Simulation summary

In experiments on undoped ZnTe (cubic, F-43m), the band gap is 2.2 eV (298 K). At the DFT-HSE06 level, substitutional S on the Te site in zinc-blende ZnTe (3.7% S doping) shows a computed largest gap near E_F of 2.021 eV and a computed E_LUMO − E_HOMO of 2.021 eV. According to DD-r2SCANH, substitutional Br on the Cl site in magnesium indium chloride MgInCl3 [No. 221] (1/24 substitution) (remark: doubtful: the cell's symmetry or starting geometry may have kept it from a lower structure) has a computed largest gap near E_F of 5.255 eV and a computed E_LUMO − E_HOMO of 5.255 eV.